Calculated properties

* oxidation of the Ge–Si bond in the SiGe cluster model Ge(OH)$_2$F-SiH$_3$ by HO$_2$⁻ in water, 3 further explicit waters, etchant at 1 mol/L, multistep oxidation: ωB97M-V/SMD//B3LYP-D4 (remark: this method missed its lab check; no saddle was found, so a constrained structure stands in for it) Gibbs energy of the first transition state relative to the separated reactants (Ge-O forms, 25 °C) 13.6 kJ/mol
* aqueous oxidation of the Si-H bond of SiH(NH2)2-H (a cluster model of hydrogen-rich nitride or polysilazane) by peracetic acid, 3 further explicit waters, etchant at 1 mol/L, multistep oxidation: ωB97M-V/C-PCM//B3LYP-D4 (remark: this method missed its lab check; no saddle was found, so a constrained structure stands in for it; in ωB97M-V/SMD it lies below a neighboring minimum, so is no barrier from that side) Gibbs energy of the first transition state relative to the separated reactants (Si-O forms, 25 °C) 33.8 kJ/mol
* Ga–O bond cleavage in Ga(OH)$_2$(H$_2$O)-OGa(OH)$_2$(H$_2$O) (a cluster model of Ga$_2$O$_3$) by F⁻ in aqueous solution, 3 further explicit waters, etchant at 1 mol/L, a path on which the metal first binds the new group: r²SCAN-D4/SMD//B3LYP-D4 (remark: this method missed its lab check; includes the metal's uptake of water; the metal may hold too few waters; forms with a further bridge, which can be much lower, were left out) Gibbs energy of the first transition state relative to the separated reactants (Ga-F forms, 25 °C) 6.0 kJ/mol
* HBr-induced splitting of In(OH)$_2$(H$_2$O)-SbH$_2$ (InSb model cluster) at its In–Sb bond under aqueous conditions, 3 further explicit waters, etchant at 1 mol/L, its parts already together, a path on which the metal first binds the new group: ωB97M-V/C-PCM//B3LYP-D4 (remark: this method missed its lab check; the vibrations don't confirm a saddle; includes the metal's uptake of water; the metal may hold too few waters) Gibbs energy of the first transition state relative to the separated reactants (In-Br forms, 25 °C) -69.1 kJ/mol
* corner-site SiF-Si bond of a Si10 cluster model of H-terminated Si(111), oxidized in water by ClO⁻, 3 further explicit waters, etchant at 1 mol/L, multistep oxidation: PBE0-D3(BJ)/SMD//B3LYP-D4 (remark: this method missed its lab check; the vibrations don't confirm a saddle) Gibbs energy of the first transition state relative to the separated reactants (Si-O forms, 25 °C) 45.7 kJ/mol
* H$_3$PO$_4$-induced splitting of VO(OH)$_2$-OVO(OH)$_2$ (V$_2$O$_5$ model cluster) at its V–O bond under aqueous conditions, 3 further explicit waters, etchant at 1 mol/L, a path on which the metal first binds the new group: LC-ωPBE-D3(BJ)/SMD//B3LYP-D4 (remark: this method missed its lab check; in ωB97M-V/SMD it lies below a neighboring minimum, so is no barrier from that side; includes the metal's uptake of water; the metal may hold too few waters; forms with a further bridge, which can be much lower, were left out) Gibbs energy of the first transition state relative to the separated reactants (V-O forms, 25 °C) 31.8 kJ/mol
* aqueous H$_2$O$_2$/HF oxidation of the edge Si(OH)$_2$-Si bond on an H-terminated Si10 cage representing Si(100), 3 further explicit waters, etchant at 1 mol/L, its parts already together, multistep oxidation: ωB97M-V/SMD//B3LYP-D4 (remark: this method missed its lab check; in ωB97M-V/SMD it lies below a neighboring minimum, so is no barrier from that side) Gibbs energy of the first transition state relative to the separated reactants (Si-O forms and H transfer, 25 °C) 62.0 kJ/mol
* the aqueous cleavage of the Si-O bond of Si(OH)3-OAl(OH)3⁻ (a cluster model of a silicate of Al) by H3PO4, 3 further explicit waters, etchant at 1 mol/L, associative path: ωB97M-V/C-PCM//B3LYP-D4 (remark: this method missed its lab check; includes the metal's uptake of water; the metal may hold too few waters; forms with a further bridge, which can be much lower, were left out) Gibbs energy of the first transition state relative to the separated reactants (Si-O forms, 25 °C) 47.4 kJ/mol, Gibbs energy of the first intermediate relative to the separated reactants (adduct, 25 °C) 21.8 kJ/mol
* the aqueous cleavage of the Si-O bond of Si(SiH3)3-OH (a cluster model of silicon) by acid hydrolysis with H3O⁺, 3 further explicit waters, etchant at 1 mol/L, associative path: r²SCAN-D4/SMD//B3LYP-D4 (remark: this method missed its lab check; no saddle was found, so a constrained structure stands in for it; in ωB97M-V/SMD it lies below a neighboring minimum, so is no barrier from that side; probably too high, as the hydronium must stay beside the bond) Gibbs energy of the first transition state relative to the separated reactants (Si-O forms, 25 °C) 79.5 kJ/mol
* the aqueous cleavage of the Si-Ge bond of Si(OH)3-Ge(SiH3)3 (a cluster model of SiGe) by water, 3 further explicit waters, in pure water, associative path: ωB97M-V/SMD//B3LYP-D4 (remark: this method missed its lab check; in ωB97M-V/SMD it lies below a neighboring minimum, so is no barrier from that side) Gibbs energy of the first transition state relative to the separated reactants (Si-O forms, 25 °C) 52.7 kJ/mol, Gibbs energy of the third transition state relative to the separated reactants (H transfer, 25 °C) 30.0 kJ/mol
* aqueous scission of the Ge-Ge bond in GeH-Ge by HF$_2$⁻ at the corner of a 10-atom germanium cage terminated with H, a cluster model of Ge (111), 3 further explicit waters, etchant at 1 mol/L, direct path with no adduct: ωB97M-V/SMD//B3LYP-D4 (remark: this method missed its lab check; no saddle was found, so a constrained structure stands in for it) Gibbs energy of the first transition state relative to the separated reactants (Ge-F forms, Ge-Ge breaks and 2 H transfers, 25 °C) 148.3 kJ/mol
* Hf–O bond cleavage by H$_3$PO$_4$ in the hafnium silicate cluster model HfF$_3$-OSi(OH)$_3$ in aqueous solution, 3 further explicit waters, etchant at 1 mol/L, a path on which the metal first binds the new group: PBE0-D3(BJ)/SMD//B3LYP-D4 (remark: this method missed its lab check; includes the metal's uptake of water; the metal may hold too few waters; forms with a further bridge, which can be much lower, were left out) Gibbs energy of the first transition state relative to the separated reactants (Hf-O forms, 25 °C) -36.6 kJ/mol, Gibbs energy of the first intermediate relative to the separated reactants (with the bond whole and a new group other than water on the metal, 25 °C) -50.5 kJ/mol
* aqueous Si-C bond cleavage of SiF$_3$-CH=CH$_2$ by OH⁻ (cluster model of an as-deposited or plasma-treated low-k film), 3 further explicit waters, etchant at 1 mol/L, associative path: LC-ωPBE-D3(BJ)/SMD//B3LYP-D4 (remark: this method missed its lab check; no saddle was found, so a constrained structure stands in for it; in ωB97M-V/SMD it lies below a neighboring minimum, so is no barrier from that side) Gibbs energy of the first transition state relative to the separated reactants (Si-O forms and H transfer, 25 °C) 35.9 kJ/mol
* H$_3$PO$_4$-induced splitting of SiF$_3$-NHSi(CH$_3$)$_3$ (SiCN model cluster) at its Si–N bond under aqueous conditions, 3 further explicit waters, etchant at 1 mol/L, associative path: ωB97M-V/SMD//B3LYP-D4 (remark: this method missed its lab check; in ωB97M-V/SMD it lies below a neighboring minimum, so is no barrier from that side) Gibbs energy of the first transition state relative to the separated reactants (Si-O forms, 25 °C) 29.5 kJ/mol, Gibbs energy of the fourth transition state relative to the separated reactants (H transfer, 25 °C) -33.3 kJ/mol
* wet-chemical oxidation of SiGe by aqueous peracetic acid as modeled at the Si-H bond of the SiH(GeH$_3$)(OH)-H cluster, 3 further explicit waters, etchant at 1 mol/L, multistep oxidation: r²SCAN-D4/SMD//B3LYP-D4 (remark: this method missed its lab check; in ωB97M-V/SMD it lies below a neighboring minimum, so is no barrier from that side) Gibbs energy of the first transition state relative to the separated reactants (Si-O forms and 2 H transfers, 25 °C) 53.0 kJ/mol, Gibbs energy of the second transition state relative to the separated reactants (2 H transfers, 25 °C) 47.8 kJ/mol
* the aqueous cleavage of the Hf-O bond of HfF3-OHf(OH)3 (a cluster model of HfO2) by HF with H3O⁺, 3 further explicit waters, etchant at 1 mol/L, its parts already together, a path on which the metal first binds the new group: r²SCAN-D4/SMD//B3LYP-D4 (remark: this method missed its lab check; includes the metal's uptake of water; the metal may hold too few waters; forms with a further bridge, which can be much lower, were left out) Gibbs energy of the first transition state relative to the separated reactants (Hf-F forms, 25 °C) -112.7 kJ/mol, Gibbs energy of the intermediate relative to the separated reactants (with the bond whole and a new group other than water on the metal, 25 °C) -183.9 kJ/mol, Gibbs energy of the second transition state relative to the separated reactants (Hf-O breaks, 25 °C) -140.4 kJ/mol, Gibbs energy of the product complex relative to the separated reactants (25 °C) -177.4 kJ/mol
* Si-C bond rupture in the SiF$_3$-CH$_2$F model cluster by acid hydrolysis with H$_3$O⁺(aq), representing a pristine or plasma-processed low-k film, 3 further explicit waters, etchant at 1 mol/L, associative path: LC-ωPBE-D3(BJ)/SMD//B3LYP-D4 (remark: this method missed its lab check; in ωB97M-V/SMD it lies below a neighboring minimum, so is no barrier from that side; probably too high, as the hydronium must stay beside the bond) Gibbs energy of the first transition state relative to the separated reactants (Si-O forms and H transfer, 25 °C) 42.6 kJ/mol
* Ge–O bond cleavage in Ge(OH)F$_2$-OSiH$_3$ (a cluster model of SiGe oxide) by HF and H$_3$O⁺ in aqueous solution, 3 further explicit waters, etchant at 1 mol/L, its parts already together, associative path: LC-ωPBE-D3(BJ)/SMD//B3LYP-D4 (remark: this method missed its lab check; in ωB97M-V/SMD it lies below a neighboring minimum, so is no barrier from that side) Gibbs energy of the first transition state relative to the separated reactants (Ge-F forms and H transfer, 25 °C) 32.9 kJ/mol, Gibbs energy of the third transition state relative to the separated reactants (2 H transfers, 25 °C) -6.9 kJ/mol
* hydrolytic Si–O bond scission of Si(OH)$_3$-OH by H$_3$O⁺ in aqueous acid, 4 further explicit waters, etchant at 1 mol/L, associative path: ωB97M-V/SMD//B3LYP-D4 (remark: this method missed its lab check; in ωB97M-V/SMD it lies below a neighboring minimum, so is no barrier from that side; probably too high, as the hydronium must stay beside the bond) Gibbs energy of the first transition state relative to the separated reactants (Si-O forms and H transfer, 25 °C) 60.5 kJ/mol
* aqueous cleavage of the Si-H bond of Si(OSiH3)(SiH3)2-H (a cluster model of silicon's native oxide) by F⁻ with NH4⁺, 3 further explicit waters, etchant at 1 mol/L, its parts already together, associative path: LC-ωPBE-D3(BJ)/SMD//B3LYP-D4 (remark: this method missed its lab check; no saddle was found, so a constrained structure stands in for it) Gibbs energy of the first transition state relative to the separated reactants (Si-F forms, 25 °C) 54.6 kJ/mol
* HF$_2$⁻ attack on the Si–H bond of SiH-H at an edge site of a 10-atom Si cage cluster terminated with H as on Si(100), in aqueous solution, 3 further explicit waters, etchant at 1 mol/L, associative path: PBE0-D3(BJ)/SMD//B3LYP-D4 (remark: this method missed its lab check) Gibbs energy of the first transition state relative to the separated reactants (Si-F forms and 2 H transfers, 25 °C) 71.1 kJ/mol
* aqueous-phase reaction of OH⁻ and N(CH$_3$)$_4$⁺ with the silicon cluster model SiHF$_2$-SiH$_3$ that breaks the Si–Si bond, 3 further explicit waters, etchant at 1 mol/L, its parts already together, associative path: PBE0-D3(BJ)/SMD//B3LYP-D4 (remark: this method missed its lab check; no saddle was found, so a constrained structure stands in for it) Gibbs energy of the first transition state relative to the separated reactants (Si-O forms, 25 °C) 28.7 kJ/mol
* Si–N hydrolysis at SiF$_2$-NH in cyclic SiF$_2$NH(SiH$_2$NH)$_2$ (silicon nitride cluster model, aq, H$_3$PO$_4$-assisted), 3 further explicit waters, etchant at 1 mol/L, associative path: ωB97M-V/SMD//B3LYP-D4 (remark: this method missed its lab check; the vibrations don't confirm a saddle) Gibbs energy of the first transition state relative to the separated reactants (Si-O forms, 25 °C) 43.7 kJ/mol
* the aqueous oxidation of the Si-Si bond of SiHF2-SiH3 (a cluster model of silicon) by H2O2 with HCl, 3 further explicit waters, etchant at 1 mol/L, its parts already together, multistep oxidation: DLPNO-CCSD(T)/CBS//B3LYP-D4 plus ωB97M-V/SMD solvation (remark: this method missed its lab check; in ωB97M-V/SMD it lies below a neighboring minimum, so is no barrier from that side) Gibbs energy of the first transition state relative to the separated reactants (Si-O forms and H transfer, 25 °C) 52.5 kJ/mol